DFT results

compound, space group, system, functional, mean isomer shift against NpAl2 [mm/s]
Np3Rh4P4 (neptunium rhodium phosphide), "Immm, no. 71", 237Np Mössbauer spectrum, r²SCAN, 7